Computed values

Within HSE06, tetragonal TiGeO4 (I-4m2) is found to have a computed direct band gap of 4.328 eV.
monoclinic Cd4S3Te (Cm) (uniaxially strained by -1.5% along [100], zero transverse strain) was studied in Stillinger-Weber (force field), where its E_strained − E_unstrained equals 1.970 meV atom⁻¹ and its uniaxial stress σ (positive in tension) equals -1.573 GPa.